{"compound": "CdMnBr4", "space_group": "R-3m, #166", "system": "neutral cadmium-site vacancy, 24-atom cell", "method": "rev-vdW-DF2", "remark": "doubtful: the moment doesn't fit the electron count, so bands are partly filled on this k-mesh", "net spin magnetic moment per cell [μ_B]": 19.51, "maximum local spin moment [μ_B]": 4.347}
{"compound": "pyrite-type SiN2", "system": "substitutional ruthenium impurity at the silicon site, 25% Ru", "method": "r²SCAN+SOC", "remark": "doubtful: the moment doesn't fit the electron count, so bands are partly filled on this k-mesh", "net spin magnetic moment per cell [μ_B]": 1.859, "maximum local spin moment [μ_B]": 1.393, "magnitude of the largest atomic orbital magnetic moment [μ_B]": 0.083}